First-principles data

diamond cubic elemental silicon, Mg at an interstitial site, charge +2, Td symmetry, atom: the defect's Mg, with 10 Si as neighbours | r²SCAN | single-atom (Einstein) wavenumber (stiffest axis, with all other atoms held): 313 cm-1 | single-atom (Einstein) wavenumber (middle axis, with all other atoms held): 312 cm-1 | single-atom (Einstein) wavenumber (softest axis, with all other atoms held): 312 cm-1 | single-atom (Einstein) wavenumber (stiffest axis, with all other atoms held, 64-site cell, one k-point): 316 cm-1
4H-SiC (P63mc), interstitial C next to interstitial H, 4H polytype, charge 0, Cs symmetry, atom: the defect's C, with 1 H, 1 C and 2 Si as neighbours | r²SCAN | single-atom (Einstein) wavenumber (stiffest axis, with all other atoms held): 1068 cm-1 | single-atom (Einstein) wavenumber (middle axis, with all other atoms held): 917 cm-1 | single-atom (Einstein) wavenumber (softest axis, with all other atoms held): 898 cm-1
beta-trisilicon tetranitride (P6₃/m, #176), O at the N position paired with a vacant N site, charge -1, Cs symmetry, atom: the defect's O, with 2 Si as neighbours | HSE06 at r2SCAN's lattice | single-atom (Einstein) wavenumber (stiffest axis, with all other atoms held): 864 cm-1
alpha-quartz silicon(IV) oxide, F at the O position paired with Mg at the Si position, charge -1, C1 symmetry, atom: the defect's F, with 1 Si and 1 Mg as neighbours | RPBE at r2SCAN's lattice | single-atom (Einstein) wavenumber (stiffest axis, with all other atoms held): 646 cm-1